Computed values

amorphous InGaZnO4 of low density (4.75 g/cm³), Zn atom (bonded to 4 O; 2.35 Å from the defect) at interstitial H (charge +1; as a hydroxyl; nearest metals Ga at 2.2 Å, Zn at 2.3 Å, Zn at 2.4 Å, In at 3.1 Å and Ga at 3.1 Å)
functional: r2SCAN
remark: not checked against measurements; a learned potential made the glass; includes a lasting rearrangement of the glass; without the cell's charged background, about 0.2 eV higher per unit of positive charge; with the core hole its sign may differ
initial-state Zn 1s binding-energy shift (relative to its element's mean in the defect-free film): 0.32 eV
initial-state Zn 1s binding-energy shift (relative to the same atom without the defect): 0.24 eV